{"compound": "GaBr3 adsorbed on hydroxylated α-Al2O3(0001) with 15.3 × 10¹⁴ bridging OH per cm²", "system": "coverage 0.73 per nm², intact", "method": "r2SCAN+rVV10", "length of the shortest adsorbate-to-surface Ga-O bond [angstrom]": 1.92, "minimum H-bond length, surface O-H···Br (H···acceptor distance) [angstrom]": 2.31, "largest change in Br–Ga bond distance upon adsorption [angstrom]": 0.093}